First-principles data

Q: What does r²SCAN+rVV10 with HSE06 band edges give for tetragonal PtS(101) with a cubic NdCd(110) overlayer (remark: this method failed a lab check: a barrier's change between two metals on one substrate; 4f levels left out)?
A: The electron barrier height is 0.524 eV and the hole barrier height is 1.04 eV.

Q: What does DFT-r2SCAN give for Sc4In2O9 in P-3c1?
A: The formation enthalpy is -3.15 eV/atom.

Q: What does r²SCAN+rVV10 with HSE06 band edges give for monoclinic La2Si2O7(011) with an orthorhombic Ru2Si(001) overlayer (remark: this method failed a lab check: a barrier's change between two metals on one substrate)?
A: The electron barrier height is 3.23 eV and the hole barrier height is 3.72 eV.

Q: What does r²SCAN+rVV10 give for the cubic SmRh(100)/cubic TiN(100) interface?
A: The ideal work of separation is 2.81 J/m^2, the shortest distance across the interface is 2.10 Å and the ΔΦ (SmRh relative to TiN) is 1.56 eV.

Q: What does r²SCAN+rVV10 give for P-3m1 Ti2O(01-11) on Pmc21 AlGaN2(010) [wurtzite (10-10)] (remark: this method failed a lab check: work of separation)?
A: The ideal work of separation is 2.57 J/m^2.

Task: estimate the r²SCAN+rVV10 result for two-layer CdCl(OH).
Answer: tangential interface stiffness (K_t) 12.3 GPa/nm and interlayer gap between outermost atomic planes 1.96 Å

Q: What does r²SCAN+rVV10 give for the cubic ZrN(100)/monoclinic Lu2Si2O7(010) interface, fit 2?
A: The shortest distance across the interface is 2.26 Å and the interface dipole potential is 0.874 eV.

Q: What does DFT-r2SCAN give for a film of Bi on InAlAs2(001)?
A: The interface energy E_int is 0.717 J/m^2.